| formula | space group | case | method | remark | result |
|---|---|---|---|---|---|
| amorphous RuO2 film on Ru(0001) bearing 3.8 OH/nm² (model of the native oxide on Ru) | - | (dimethylamino)trimethylsilane adsorbed, at a gas pressure of 10 Pa, in a 1.57 nm² simulation cell | transition-state theory on r2SCAN+rVV10 | not checked against measurements; includes a change of the surface's moments; includes a rearrangement of the surface; one patch of a glass that a learned potential made | log10 of the equilibrium fractional coverage by the intact molecule, ignoring reactions (250 °C) -1.5 |
| a-InGaZnO4 at a low density of 5.24 g/cm³ | - | Zn atom (neighbours O at 1.87, 1.96 and 2.06 Å; H at 1.65 Å; nearest metal Ga at 2.76 Å; 1.65 Å from the defect) at an O vacancy holding one H (charge +1; as H on metal; the missing O was bonded to 2 In and 2 Zn; nearest metals Zn at 1.7 Å, In at 2.3 Å, Zn at 2.4 Å, In at 2.8 Å and Zn at 4.3 Å) | LAK ΔSCF on r2SCAN geometries | not checked against measurements; a learned potential made the glass; includes a lasting rearrangement of the glass; without the cell's charged background, about 0.2 eV higher per unit of positive charge | core-level Zn 2p binding-energy shift (relative to its element's mean in the defect-free film) 0.43 eV |
| rutile SnO2 | P42/mnm | Al on Sn's site, in the growth that favours it most, with chemical potentials relative to the elements of -6.62 eV for Al and -3.41 eV for Sn | r2SCAN with HSE06 band edges | the defect may not keep this charge in a larger cell; not checked against measurements | formation energy with Fermi level at valence band top (charge +2) 2.58 eV |
| HfO2 (polar orthorhombic Pca2₁) doped with Gd on 6.25% of the cation sublattice and charge-balanced by vacancies on 1.56% of O sites | - | (111) epitaxial film, +1% biaxial strain, alloy modeled by one Hf30Gd2O63 SQS | r2SCAN | not checked against measurements | lattice constant a 5.286 Å; lattice constant b 5.072 Å; lattice constant c 5.111 Å |
| gaseous CoCl2(NH2)⁺ | - | sextet, cation of: amidodichlorocobalt | ωB97X-D3(BJ) | - | zero-point energy 0.731 eV; lowest harmonic wavenumber 51 cm-1; highest harmonic wavenumber 3549 cm-1 |
| 5-atom Pd cluster on a single sheet of h-BN | - | lowest-energy structure found, unreacted with the surface | PBEsol | the same calculation in r2SCAN+rVV10 missed its lab check; a much lower form may have been missed; the program warned about an electronic state; a cluster changed between flat and heaped in this method; the flat form may be barely stable, or a saddle | binding energy per atom against isolated adatoms (positive if bound) 1.09 eV; energy to detach one atom as an isolated adatom 1.40 eV; energy per atom relative to the bulk metal 2.00 eV; binding energy per atom against free atoms (positive if bound) 2.44 eV; energy to split into adsorbed clusters of 3 and 2 atoms 3.10 eV |
| m-ZrO2 | - | H_{i}–H_{i} pair, charge +1, spin 1/2, about C1 symmetry, nucleus: O with 4 Zr at 2.15 to 2.27 Å, 3.87 Å from the atom with the most spin | PBEsol on HSE06 geometries | this charge is never the stable one | isotropic ¹⁷O hyperfine coupling a 0.17 MHz; axial ¹⁷O hyperfine coupling b (A∥ = a + 2b) -2.58 MHz; quadrupole coupling eQVzz/h of ¹⁷O -0.55 MHz; net spin on the atom (in its Voronoi cell) 0.027 electrons |
| NaCl-type MgO–CaO superlattice with (110) orientation | - | 3 and 1 cation planes in turn, stress-free, space group Pmmm, pseudocubic axes a ≤ b, single domain at 0 K and fixed strain | PBEsol | not checked against measurements; r2SCAN+rVV10 misses the rise in permittivity seen in real (Be,Mg)O films | lowest principal static permittivity 13.3; middle principal static permittivity 16.9; highest principal static permittivity 18.6 |